According to r²SCAN+rVV10 with HSE06 band edges, cubic LaMg(111) on top of cubic HfO2(111), lattice match 3 (remark: this method failed a lab check: a barrier's change between two metals on one substrate) has a barrier height ΦBn of 0.636 eV and a barrier height ΦBp of 4.80 eV.
At the r²SCAN+rVV10 level, the orthorhombic Na2PtO2(001)/perovskite YScO3(001) interface, lattice match 2 shows a work of separation (WoS) of 1.19 J m⁻², a shortest interfacial contact distance of 2.26 Å and an interface dipole potential step ΔV of -1.98 eV.
At the r²SCAN+rVV10 level, the fluorite CaF2(111)/orthorhombic MoO3(100) interface, lattice match 2 shows a work of separation (WoS) of 0.155 J m⁻², a shortest interfacial contact distance of 2.66 Å and an interface dipole potential step ΔV of -0.0780 eV.
At the r²SCAN+rVV10 level, R-3m Bi2Te2S(0001) on Cmcm NaAlF4(010) shows a work of separation (WoS) of 0.214 J m⁻², a shortest interfacial contact distance of 3.28 Å and an interface dipole potential step ΔV of 0.153 eV.